DFT results

Formula  System  Method  Remark  Result
one Si atom on free-standing graphene with a single C vacancy  -  HSE06-D3(BJ) on r2SCAN+rVV10 geometries  r2SCAN+rVV10 missed the one such barrier measured; partly strain, at r2SCAN+rVV10's lattice constant  energy at the permeation saddle point (free-atom limit taken as zero) -8.38 eV
gaseous BMeEt  name: ethyl(methyl)boron  ωB97M-V//ωB97X-D3(BJ)  -  energy change of the cation on relaxation from the neutral geometry -1.25 eV
cleavage of the Al–O bond by H2SO4 in water for the Al(OH)2(H2O)-OAl(OH)2(H2O) cluster model of Al2O3  explicit solvation by 3 extra waters, 1 molar etchant in preassociated form, bond from metal to entering group formed first  LC-ωPBE-D3(BJ)/SMD//B3LYP-D4  this method missed its lab check; the metal has fewer neighbors than in many solids, so may react far more easily than its film; the metal may hold too few waters; ωB97M-V's barriers on metals are below measured ones; forms with a further bridge, which can be much lower, were left out  Gibbs free energy barrier at 25 °C (largest rise from the reactants or any preceding minimum) 65.6 kJ mol⁻¹; log10 k (Eyring, per bond, k in s⁻¹, 25 °C, 1 M preassociated etchant) 1.3
Al substituting for one Si atom at a depth of 3.1 Å in Si-terminated PtSi(011)  unit cell with b < a < c  BEEF-vdW on rescaled rev-vdW-DF2 geometries  the same calculation in rev-vdW-DF2 missed its lab check on pure metals  Al_Si defect formation energy with chemical potentials from solid Al and solid Si -0.90 eV; impurity segregation energy, E(this site) − E(same site type 5.1 Å deep) -0.07 eV
gas-phase reaction NiF2 + NH3 → NiF(NH2) + HF  -  r2SCAN-D4//PBE0-D3(BJ)  not checked against measurements  ΔH_rxn at 298 K 33.5 kJ mol⁻¹
a-InGaZnO4 at a low density of 5.24 g/cm³  O atom (bonded to 1 In and 3 Zn at 1.92 to 2.38 Å), defect-free, melt-quenched sample 3  r2SCAN  such values missed their lab check; a learned potential made the glass; the sign means little, as η is near 1  ¹⁷O C_Q 4.03 MHz; electric field gradient asymmetry parameter 0.98
clean tungsten (110) surface  reaction Mo(C6H6)2 → C12H11Mo* + H* (by C-H scission) at a full inhibitor layer of acetic acid (bound by AcOH → C2H3O2* + ½ H2; 7.4 per nm²), less one molecule per cell,, lateral cell area: 1.48 nm²  r2SCAN+rVV10  not checked against measurements; a product has no bond to the surface, and might desorb; a structure isn't fully relaxed  energy of the adsorbed products relative to the separated reactants 1.09 eV
the reaction Ru(cyclo[C(C(CH3)2)CHCHC(CH3)CHCH])(chd)* → Ru(chd)* + cyclo[C(C(CH3)2)CHCHC(CH3)CHCH]* on Ru(10-11)  chd: 1,3-cyclohexadiene  harmonic transition-state theory on r2SCAN+rVV10//rev-vdW-DF2  the same calculation in rev-vdW-DF2 missed its lab check on barriers; close to its periodic image, so may depend on the cell's size  log10(k_1/s⁻¹), forward step, T = 200 °C 3.4; log10(k_1/s⁻¹), forward step, T = 300 °C 5.2; log10(k_1/s⁻¹), forward step, T = 400 °C 6.5; log10 k_b (s⁻¹ per site, unit coverages) at 300 °C -2.3
3C-SiC (F-43m) with Te on 3.12% of the C sites (1.5×10²¹ cm⁻³)  periodic array of neutral dopants, at the undoped r2SCAN lattice, no spin-orbit coupling  HSE06 on r2SCAN geometries  this method missed its lab check  calculated E_g(doped) − E_g(undoped), taken between host-like band edges -0.341 eV
Si–N bond cleavage in Si(CH3)(NH2)2-NHSiH3 (a cluster model of SiCN) by HF2⁻ in aqueous solution  extra explicit waters: 3, etchant: 1 M, mechanism: associative  ωB97M-V/SMD//B3LYP-D4  this method missed its lab check  electronic energy change from the isolated reactants to intermediate 3 (adduct) -62.1 kJ mol⁻¹; TS4 electronic energy relative to infinitely separated reactants (Si-N bond scission) -54.3 kJ mol⁻¹; product complex (PC) electronic energy relative to infinitely separated reactants -75.2 kJ mol⁻¹
polar orthorhombic (space group No. 29) Hf0.5Zr0.5O2 with Al on 6.25% of cation sites, compensating V_O on 1.56% and uncompensated V_O on 1.56% of O sites  zero stress, one Hf15Zr15Al2O62 special quasirandom structure (SQS)  r2SCAN+rVV10  -  cell volume per cation 33.03 Å³; average anion off-centering along the polar direction, relative to the fluorite sites 0.254 Å
Al substituting for Ni at the Σ3 (111)[1-10] symmetric tilt grain boundary in CsCl-type NiAl  number of solute atoms per unit GB area = 1.76 nm⁻²  RPBE  not checked against measurements  segregation energy relative to the equivalent site in bulk NiAl (negative if bound), most stable site -0.69 eV
gas-phase dissociation SiMe(OEt)2⁻ → Si(OEt)2⁻ + CH3  -  ωB97M-V//ωB97X-D3(BJ)  not checked against measurements  dissociation energy at 0 K 3.16 eV
H on S's site in free-standing monolayer 1T-PtS2  -  HSE06  such sites, shapes and spins missed their lab check  total spin magnetisation (q = +1) 0.0 Bohr magnetons; distance from H to the nearest Pt atom, charge state q = +1 1.90 Å; Bader charge of H for the defect in charge state +1 -0.17 e; total spin magnetisation (q = 0) 1 Bohr magnetons; distance from H to the nearest Pt atom, charge state q = 0 1.59 Å; Bader charge of H for the defect in charge state 0 -0.07 e
clean Si(111)-2×2 with adatoms  band of the bend of SiH bonded to four Si (2 modes per cell) at the reacting site after the step SiH3CH3(g) → SiH2CH3* + H* (at an adatom and the nearest rest atom (bare Si and bare Si)), lateral cell size 1.5 nm²  r2SCAN+rVV10  not checked against measurements; this method's intensities are noisy on Si and Ge, and weak ones by twofold or more; the product may have lower forms  IR intensity per cell with the field normal to the surface 0.0 km/mol
lanthanum-doped tetragonal Hf0.5Zr0.5O2 (space group P42/nmc) with La on 6.25% of its cation sites and compensating vacancies on 1.56% of its O sites  zero stress, one Hf15Zr15La2O63 special quasirandom structure (SQS)  r2SCAN+rVV10  the tetragonal cell is distorted, and is tetragonal only on average; the atoms moved further after the cell was relaxed, which leaves some stress  mean Born charge of lanthanum 4.27 e; mean Born charge of hafnium 5.26 e; mean Born charge of zirconium 5.36 e; mean Born charge of oxygen -2.66 e